Computed values

Calculations on lithium aluminate (P6$_{3}$/mmc) with MS-PBEl yield a m$_{e}$* of 0.47 m₀.

Calculations on As$_{3}$Ge$_{2}$PZn$_{2}$ (C2) with r2SCAN meta-GGA yield a m$_{e}$* of 0.06 m₀.

Calculations on ordered Sc$_{2}$Se$_{1.5}$Te$_{1.5}$ (R$\bar{3}$m) (-1.5% equibiaxial strain in (0001)) with r2SCAN+D3(BJ) yield a m$_{e}$* of 0.53 m₀.

With HSE12, we obtain for fcc argon a m$_{e}$* of 0.56 m₀. When it is measured, the electron mass is 0.45 m_e (solid, from Wannier series of CH3I impurity, impurity exciton spectra).

Calculations on AgAs$_{2}$Rb$_{5}$ (R$\bar{3}$m) with LMBJ yield a m$_{e}$* of 0.28 m₀.

Calculations on C$_{18}$H$_{4}$F$_{4}$N$_{4}$O$_{4}$ (P$\bar{1}$) with HSE06+D3 (remark: doubtful) yield a m$_{e}$* of 3.97 m₀.

With DFT (PBEsol), we obtain for AlInN$_{5}$Sc$_{3}$ (R3m) (under 2 GPa pressure) a m$_{e}$* of 0.45 m₀.

With HISS, we obtain for Cu$_{2}$O$_{10}$P$_{2}$U (C2/m) (remark: doubtful) a m$_{e}$* of 2.92 m₀.

With DFT (PBEsol), we obtain for Ag$_{2}$Br$_{2}$CdI$_{2}$ (P1) a m$_{e}$* of 0.23 m₀.

With DFT (PBEsol), we obtain for a sheet of NbSe2Cl2 (-2% uniaxial strain in its plane, at right angles to a shortest lattice vector) a m$_{e}$* of 1.34 m₀.

Calculations on ordered In0.5Ga0.25Al0.25P (R3m, no. 160) (+1.6% (0001) biaxial strain, out-of-plane dimension fixed) with DFT (PBEsol) yield a m$_{e}$* of 0.10 m₀.

Calculations on Ga$_{2}$GeO$_{6}$Zn (R3) with DFT (PBEsol) yield a m$_{e}$* of 0.22 m₀.

Calculations on GdHO (R$\bar{3}$m) (+3% equibiaxial strain in (0001)) with r2SCAN meta-GGA yield a m$_{e}$* of 0.74 m₀.

With HSE06 hybrid DFT, we obtain for AgK$_{5}$O$_{2}$Se (P4/mmm) (-2% [001] uniaxial strain) (remark: doubtful) a m$_{e}$* of 0.60 m₀.

Calculations on Cd$_{4}$Se$_{5}$Sn (I$\bar{4}$) with r2SCAN meta-GGA yield a m$_{e}$* of 1.93 m₀.

With r2SCAN meta-GGA, we obtain for BaCaAl4Se4Te4 (C222) (-0.75% uniaxial strain along [010]) a m$_{e}$* of 0.44 m₀.

Calculations on S$_{9}$Sb$_{2}$Si$_{3}$ (P6$_{3}$/m) (-1% equibiaxial strain in (0001)) with r2SCAN+D3(BJ) yield a m$_{e}$* of 0.73 m₀.

Calculations on MgLi2SiS2Se2 (Pm) (Pm order with 58% unlike pairs) with r2SCAN meta-GGA yield a m$_{e}$* of 0.44 m₀.

With MS2, we obtain for Li$_{5}$PTe (P4/mmm) a m$_{e}$* of 0.42 m₀.

With DFT (PBEsol), we obtain for scheelite-type potassium pertechnetate (under biaxial strain of +1.6% in the (001) plane, other dimensions fixed) a m$_{e}$* of 2.62 m₀.

With HSE06+D3, we obtain for CAuClSe (Cmcm) (-0.5% biaxial strain in the (010) plane) a m$_{e}$* of 0.80 m₀.

Calculations on wurtzite-derived Mg$_{2}$N$_{3}$P (+1.2% equibiaxial strain in (100)) with HSE06 hybrid DFT yield a m$_{e}$* of 0.39 m₀.

Calculations on C$_{32}$H$_{30}$O$_{8}$S$_{2}$ (P$\bar{1}$) (under 1.5 GPa pressure) with r2SCAN+D3(BJ) (remark: doubtful: the cell isn't fully relaxed) yield a m$_{e}$* of 3.98 m₀.

Calculations on C10H2I2O2S2 (P21/c) (at 3 GPa) with optB88-vdW yield a m$_{e}$* of 2.39 m₀.

With DFT (PBEsol), we obtain for HfPt$_{4}$Sb$_{4}$Ti$_{2}$ (Ama2) (remark: doubtful: it relaxed to a cell whose proportions differ from the given one's by over 8%) a m$_{e}$* of 0.58 m₀.

Calculations on AlNbO$_{6}$Pb$_{2}$ (Fm$\bar{3}$m) with revTPSS (remark: doubtful) yield a m$_{e}$* of 0.60 m₀.

With HSE06 hybrid DFT, we obtain for S$_{7}$SeSn$_{3}$Ti (R3m) (+1% [0001] uniaxial strain) a m$_{e}$* of 0.49 m₀.

With DFT-LDA, we obtain for ordered Ga$_{0.5}$Al$_{0.5}$N (Cm) (-2.4% equibiaxial strain in (001)) a m$_{e}$* of 0.27 m₀.

Calculations on C$_{2}$H$_{6}$Br$_{5}$SeTa (Cmc2$_{1}$) (under biaxial strain of +1.6% in the (100) plane, other dimensions fixed) with r2SCAN+D3(BJ) (remark: doubtful) yield a m$_{e}$* of 4.12 m₀.

With HSE06 hybrid DFT, we obtain for Al$_{3}$As$_{3}$Ga$_{3}$PSb$_{2}$ (Cm) (uniaxial ε_[100] = +3%, ε$_{⊥}$ = 0) a m$_{e}$* of 0.22 m₀.

With DFT (PBEsol), we obtain for BaS$_{4}$Ti (C2/c) (-2% equibiaxial strain in (100)) (remark: doubtful) a m$_{e}$* of 2.18 m₀.

Calculations on As$_{2}$K$_{4}$PSbSn$_{4}$ (Cm) with r2SCAN meta-GGA yield a m$_{e}$* of 0.13 m₀.